{"compound": "sodium lithium copper oxide (Na2Li3CuO4)", "space_group": "C2/m, no. 12", "method": "r2SCAN", "electron effective mass m* [m0]": 1.80}